Calculations on orthorhombic ZnSnO3 (space group Pnma, #62) with r2SCAN yield an effective hole mass parallel to a of 3.9 m0, a hole eff. mass (b direction) of 4.0 m0 and a hole effective mass along the c axis of 10 m0.